Calculated properties

Calculations on YGaI in P-3m1, trigonal with r2SCAN+rVV10 yield a formation enthalpy of -1.2 eV atom⁻¹. With r2SCAN+rVV10, we obtain for MAX-phase Hf2SnN a volume of 16 Å³ per atom. With HSE06, we obtain for NaBP2O7 in Aem2, orthorhombic a calculated Eg^dir of 7.68 eV. Calculations on D023 Cu3Zn with r2SCAN yield a solar absorptance of a flat surface of 16 %, a plasmonic FOM (−Re ε/Im ε) at 300 nm of 0.28, a reflectance at 300 nm of 46 % and a visible light transmittance of a film 10 nm thick of 51 %. Calculations on leiteite ZnAs2O4 with r2SCAN yield a highest hole effective mass in any crystal direction of 6.42 m_0, a splitting between the top two valence bands at the VBM of 0.08 eV, a smallest vertical gap to the next band up among states near the conduction band edge of 0.00 eV, a smallest separation ΔE_min to the next band for near-edge hole states of 0.00 eV, a splitting between the spin-up and spin-down conduction band minima of 0.00 eV and a magnitude of the exchange splitting of the valence band edge of 0.00 eV. With r2SCAN+D4, we obtain for ordered W0.5Mo0.5Se0.5S1.5 in P3m1, trigonal a D_calc of 6.14 g cm⁻³ and an energy above the convex hull of competing phases of 30 meV per atom. Calculations on CaIn6Sn in Fm-3m, cubic with r2SCAN yield a volume of 26 Å³ per atom. Calculations on KZn4P3 in R-3m with r2SCAN, averaged at 300 K yield a direction-averaged hole mass of 0.51 m_0. Calculations on ordered K0.5Na0.5Te in P63/mmc, hexagonal with r2SCAN+rVV10 yield a formation enthalpy of -0.9 eV atom⁻¹. Calculations on Na2Ca2NCl3 in R-3m, rhombohedral with HSE06 yield a calculated Eg^dir of 3.31 eV. Calculations on ordered K0.5Na0.5NbO3 in R3, rhombohedral with r2SCAN+rVV10 yield a pressure derivative of the average refractive index (dn/dP) of 9.05 10⁻³ per GPa, a maximum acousto-optical figure of merit n⁶p²/(ρv³) for longitudinal sound waves of 25.63 10⁻¹⁵ s³/kg and a maximum n⁷p²/(ρv) for Brillouin scattering of 1383.2 10⁻⁹ m² s/kg. With r2SCAN, we obtain for Na23Ba6B30 in P4/mmm, tetragonal a D_calc of 2.13 g cm⁻³, an energy above the convex hull of competing phases of 19 meV per atom, an E_coh per atom of 4.06 eV atom⁻¹ and an electronic density of states at the Fermi level N(EF) of 0.20 per eV per atom.